K2CuNbSe4 (space group Fddd), (010) surface, 10.0 Å film by HISS → calculated minimum direct energy gap 2.301 eV
MnNi$_2$Al$_3$ (space group P4/mmm), $\mathrm{Hg_{Al}}$ defect (13-fold site), 1 in 12 by TM → near-Fermi-level density of states (DOS, window half-width ≈ 0.4 eV) 0.492 states/eV per atom, spin polarisation of the electronic states near the Fermi level -5.49 %, total spin moment m$_s$ of the cell 10.25 μB, maximum spin magnetic moment on a single atom 2.676 μB